First-principles data

crystal, symmetry, case, method, remark, result
SnRb₂As₂O₆, P-3m1, -, r²SCAN+rVV10, -, quadrupolar splitting (QS) of tin-119 0.05 mm/s
InMgAgS₃, Cm, -, "HSE06 with spin-orbit coupling where it matters, at 300 K", -, HSE06 hole DOS mass 2.49 m_e
AuCrO4, P-1, "temperature: 300, grain: 50, mass of: Au, mass: 52.0", "Boltzmann equation in r²SCAN+U, with Au's mass set to 52", without scattering by spins, "r2SCAN+U phonon thermal conductivity in the b direction at 300 K from the Boltzmann transport equation with one element's atomic mass changed 12.31 W m-1 K-1; κL along c at 300 K (r2SCAN+U BTE, modified mass for one element) 10.66 W m-1 K-1; average lattice thermal conductivity for a grain size of 50 nm at 300 K (BTE, r2SCAN+U, atomic mass of one element changed) 6.17 W m-1 K-1"
Cd₅Se₄S, P3m1, -, HSE, -, computed min. direct gap 1.57 eV
In3AlO6, R3, -, r²SCAN, -, B0 189 GPa
SnHgCu₂Te₃Se, Cm, -, HSEsol, -, computed bandgap 0.35 eV
chalcopyrite BeSiAs₂, I-42d, -, DD-r²SCANH with spin-orbit coupling, -, computed bandgap 1.67 eV
Ni₂B, Pnma, -, "Meep, on r²SCAN", -, ER of the wire-grid polarizer (WGP) at 365 nm 28.5 dB; wire-grid polarizer transmittance at 365 nm 66 %
Al₂BaSb₂O₇, R32, "gap: HSE06, wavelength: 589, thickness: 500", "r²SCAN with independent particles and HSE06's gap, where absorption reaches 1 per μm", "by direct transitions alone, 0.29 eV above the indirect gap", threshold energy hν for an absorption coefficient of 1 per micron 4.78 eV
Au₇Pd₂, C2/m, -, r²SCAN, -, B0 162 GPa
NdBr₂Cl, Pm, -, HSE, 4f levels left out, computed bandgap 4.66 eV
Zr₅Sc₃N₈, R-3m, -, r²SCAN with the coupling to phonons, -, Sommerfeld constant from r2SCAN with any spin-orbit coupling correction included 16.34 mJ/(mol K²)